Simulation summary

1. V4Li2Na2Se5S3 (No. 8): hybrid DFT (HSE06) formation energy referenced to the P-3m1 phases of NaLiV2S4 and NaLiV2Se4 13.29 meV atom⁻¹
2. V4Li2Na2SeS7 (No. 8): r2SCAN+D3(BJ) (remark: doubtful: it includes the strain energy of another functional's geometry) formation energy referenced to the P-3m1 phases of NaLiV2S4 and NaLiV2Se4 4.627 meV atom⁻¹